* amorphous oxide of Ga and Zn in the atomic ratio 5:1, Ga atom (bonded to 4 O at 1.81 to 1.85 Å) (the highest in coupling of 3 such), sample 6, generated by quenching, no defect introduced: r2SCAN with semicore states (remark: such values missed their lab check; a learned potential made the glass; the sign means little, as η is near 1) quadrupole coupling C_Q of ⁷¹Ga 14.7 MHz
* an O vacancy near the interface of amorphous Y2O3 on amorphous SiO2, 0.2 Å into the amorphous SiO2 from interface 1, at a site bonded to 2 Si + 1 Y: TASK (remark: one site in one model; not converged with the cell's size; the same calculation in HSE06 missed its lab check) transition level above valence band of amorphous Y2O3 (+2/0) 0.78 eV
* gallium nitride GaN [#186], Co substituting for Ga at a c-type threading screw dislocation (TSD), pure screw, b = [0001] along its own line, minimum-energy core found, single defect in a cell 10.4 Å long along the line: HSE06 on r2SCAN geometries (remark: the same calculation in r2SCAN missed its lab check in Si) binding energy to the dislocation (positive if they attract, Fermi level at mid-gap, charge 0 at the core and -1 in the bulk) 1.81 eV, binding energy to the dislocation (positive if they attract, charge +1) 3.39 eV, binding energy to the dislocation (positive if they attract, charge 0) 1.93 eV, binding energy to the dislocation (positive if they attract, charge -1) 0.96 eV
* interstitially incorporated C close to where the Al2O3 film meets the 4H-SiC(0001) substrate, 1.7 Å into the 4H-SiC from interface 2, the C face, (000-1), of 4H-SiC against Al2O3, bonded to 2 C at charge +2, bonded to 2 C + 1 Si at charge -2: HSE06 (remark: one site in one model; a metastable level; includes a wider rearrangement of the stack; the defect moves or rebonds away from this site; not converged with the cell's size; this method missed its lab check; includes rebonding) vertical level above valence band of 4H-SiC (charge +1 to 0) 2.36 eV, relaxation energy after the vertical transition (charge +1 to 0) 1.51 eV, vertical level above valence band of 4H-SiC (charge 0 to +1) -0.17 eV, relaxation energy after the vertical transition (charge 0 to +1) 1.02 eV, mass-weighted displacement ΔQ between the charge states (+1/0) 22.1 amu^½ Å
* reaction of F⁻(aq) with the silicon nitride model cage Si4(NH)6 that breaks the Si–N bond of Si(OH)-NH at one corner (remaining corners terminated with H), 3 additional explicit water molecules, 1 M etchant, associative mechanism: ωB97M-V/C-PCM//B3LYP-D4 (remark: this method missed its lab check) Gibbs energy of the intermediate relative to the separated reactants (adduct, 25 °C) 35.1 kJ/mol, Gibbs energy of the second transition state relative to the separated reactants (Si-N breaks and 2 H transfers, 25 °C) 56.1 kJ/mol
* ordered Hf0.5Zr0.5O2 [#7], complex formed by Ti on the Hf site and H at an interstitial site, polar orthorhombic polymorph, Hf/Zr ordered in alternate (001) layers, net charge 0, local symmetry C1: HSE06 at r2SCAN's lattice bond length H-O (at the defect) 0.968 Å, distance H···O (to the nearest acceptor that the defect's H faces) 2.088 Å
* amorphous oxide of In and Zn in the atomic ratio 1:5, Zn atom (bonded to 4 O; 3.10 Å from the defect) at an O vacancy with one H 2.6 Å away (charge +1; as H on metal; the missing O was bonded to 1 In and 3 Zn; the metals nearest to the vacant site are Zn at 2.4 Å, Zn at 2.6 Å, Zn at 2.7 Å, In at 2.9 Å and Zn at 3.1 Å): r2SCAN (remark: not checked against measurements; a learned potential made the glass; includes a lasting rearrangement of the glass; without the cell's charged background, about 0.2 eV higher per unit of positive charge; with the core hole its sign may differ) initial-state Zn 1s binding-energy shift (relative to its element's mean in the defect-free film) 0.51 eV, initial-state Zn 1s binding-energy shift (relative to the same atom without the defect) 0.26 eV
* Nb-Al compound NbAl3 [#139], one P atom captured by the Nb monovacancy, relative to the defect-free crystal, P adjacent to 8 Al, PH3 as P source and H2 as by-product, pure Nb as reservoir for the removed Nb: r2SCAN+rVV10 on rescaled r2SCAN geometries (remark: not checked against measurements) solution energy (without zero-point energy) 3.07 eV, solution energy (with zero-point energy from r2SCAN) 2.88 eV
* the reaction Ti(CH3)Cl3* + H* → Ti(CH3)Cl2* + HCl* on Al-terminated γ-TiAl(110) precovered with 8.8 H per nm², 1.37 nm² cell: RPBE//rev-vdW-DF2 (remark: only an estimate, as no saddle converged) activation barrier from the separately adsorbed reactants 1.93 eV, energy of the transition state less that on the clean surface, both relative to the gas -0.12 eV
* a Si dangling bond (backed by three O) near the interface of SiO2 on Si(001) (model 2), 2.6 Å into the amorphous SiO2 from interface 1, total charge 0, reaction: Si-H + H2S → Si-SH + H2: r2SCAN+rVV10 (remark: one path at one site in one model; not checked against measurements) energy of the initial state relative to the neutral passivated site alone and H2S in the gas -0.36 eV, energy of the transition state relative to the neutral passivated site alone and H2S in the gas 2.15 eV, energy of the final state relative to the neutral passivated site alone and H2S in the gas -0.11 eV
* gas-phase dissociation Hf(NMe2)3(O2CH) → Hf(NMe2)3 + O2CH: r2SCAN-D4//ωB97X-D3(BJ) (remark: not checked against measurements) bond dissociation energy at 0 K 5.60 eV
* monoclinic HfO2(001) hydroxylated to 7.6 bridged OH groups/nm², B atom (in B2H6; bonded to 3 H, and to O of the surface) of reacted B2H6 (rearranged), adsorption density 0.95 nm⁻²: r2SCAN+rVV10 (remark: other products may be lower) shortest bond length B-H 1.20 Å, longest bond length B-H 1.35 Å, bond length B-O (to the surface) 1.46 Å, height above the adsorbate-free surface's top heavy atom 1.2 Å
* Sr-doped InGaZnO4 (R3m, 11.1% of Zn sites substituted, 1.4×10²¹ cm⁻³), layered Ga/Zn ordering, periodically repeated neutral impurities, r2SCAN lattice of the pure host crystal, spin-orbit coupling not included: LAK on r2SCAN geometries (remark: not checked against measurements) shift of the valence band edge on doping (aligned at the host's cores) -0.074 eV, spectral weight kept by the valence band edge 85 %, share of the valence band edge on Sr 0.7 %, shift of the conduction band edge on doping (aligned at the host's cores) 0.081 eV, spectral weight kept by the conduction band edge 95 %, share of the conduction band edge on Sr 0.5 %
* reaction Zr(CH2)(CH3)Cp2* → Zr(CH3)Cp2* + CH2* on Si-terminated ZrSi2(021) (axes c < a < b): harmonic transition-state theory on optB88-vdW//rev-vdW-DF2 (remark: the same calculation in rev-vdW-DF2 missed its lab check on barriers) log10 of the forward rate constant in s⁻¹ (200 °C) 6.7, log10 of the forward rate constant in s⁻¹ (300 °C) 7.6, log10 of the forward rate constant in s⁻¹ (400 °C) 8.2, log10 of the backward rate constant in s⁻¹ (300 °C, per site at unit coverages) 9.6
* zb-Al0.75Sc0.25N:Zn,Hf with Zn on 2.08% and Hf on 2.08% of cation sites, fully relaxed, single Al34Sc12HfZnN48 SQS: r2SCAN (remark: not checked against measurements) lattice constant a 4.512 Å
* Ni-Al compound Ni2Al3 [#164], Zn on the Al site, lowest-energy inequivalent site, rich limits bounded by the elemental phases or spontaneous vacancy formation, competing compounds not considered: r2SCAN (remark: not checked against measurements) solution energy (Ni-rich, Zn from bulk Zn) -0.22 eV, solution energy (Al-rich, Zn from bulk Zn) 0.84 eV
* surface step MoO2Br2* + SiH3* → MoO2Br* + SiH3Br* on the silicon-terminated (110) face of Mo5Si3: harmonic transition-state theory on RPBE//rev-vdW-DF2 (remark: a much lower path may exist; further bonds break past the saddle) log10 of the forward rate constant in s⁻¹ (200 °C, per site at unit coverages) -4.6, log10 of the forward rate constant in s⁻¹ (300 °C, per site at unit coverages) -1.4, log10 of the forward rate constant in s⁻¹ (400 °C, per site at unit coverages) 0.9, log10 of the backward rate constant in s⁻¹ (300 °C, per site at unit coverages) -1.7
* a perfect crystal of fcc Cu, pulled normal to (553) at 0 K with the lateral lattice held and no shear, in its smallest cell, which allows no slip: PBEsol (remark: not checked against measurements) ideal tensile strength (the highest normal stress) 24.8 GPa
* a bilayer of SnSSe (Se-Sn-S from the bottom) on SnSe2 in AbC AbC stacking, sites lettered from the bottom, anions in capitals, strained to a common lattice: optB86b-vdW (remark: not checked against measurements) electrostatic potential step (vacuum above minus below) -335.4 mV, interlayer shear mode of rigid layers 18.8 cm-1, interlayer breathing mode of rigid layers 27.6 cm-1
* N2O adsorbate on Ir(111) with an existing adlayer of 1.9 C5H4Me per nm², supercell area of 1.61 nm²: rev-vdW-DF2 (remark: this method missed its lab check on clean surfaces; the clean surface's cell may differ in width) change in adsorption energy from the clean surface (positive if weaker) -0.29 eV
* FE PbZr0.5Ti0.5O3 (tetragonal, P4mm, (001) orientation) between the Ni-terminated faces of two NiAl(001) electrodes shorted together, 17 cation planes thick, ending in (Zr,Ti)O2, ordered alloy, CsCl-type NiAl strained to fit the film, abrupt single-domain model, planes counted from the interface that the polarization points away from: r2SCAN+rVV10 (remark: not checked against measurements) density of states at the Fermi level in cation plane 13 0.00048 per eV per cation, density of states at the Fermi level in cation plane 14 0.0012 per eV per cation, density of states at the Fermi level in cation plane 15 0.043 per eV per cation, density of states at the Fermi level in cation plane 16 0.018 per eV per cation, density of states at the Fermi level in cation plane 17 0.34 per eV per cation
* amorphous In2O3, O atom (bonded to 3 In; 2.71 Å from the defect) at an O vacancy (charge 0; the missing O was bonded to 4 In; nearest metals In at 2.0 Å, In at 2.2 Å, In at 2.5 Å, In at 2.5 Å and In at 3.4 Å): LAK on r2SCAN geometries (remark: such values missed their lab check; a learned potential made the glass; it may ionize in a larger cell) quadrupole coupling C_Q of ¹⁷O 4.06 MHz
* non-crystalline Si2N2O with 1.7 NH2, 3.4 OH and 3.4 NH terminations per nm², F atom (bonded to Hf; accepting an H bond from O; one of 2 alike) of intact adsorbed HfF4, adsorption density 0.85 nm⁻²: r2SCAN ΔSCF on r2SCAN+rVV10 geometries (remark: its lab check passed, but had no case like this; one small patch, and a learned potential made the glass; the surface is metastable, as it has a lower form) core-level F 1s binding energy (from the vacuum level of the adsorbate-free surface, calibrated to one measured line) 689.85 eV
* BiSbTe3 [#10], N on the Te site, ordered alloy, site 2n, 1 × Sb + 2 × Bi at ⟨d⟩ = 3.04 Å: DD-RSH-CAM (remark: this method missed its lab check) highest stable charge 0.00 e, lowest stable charge -1 e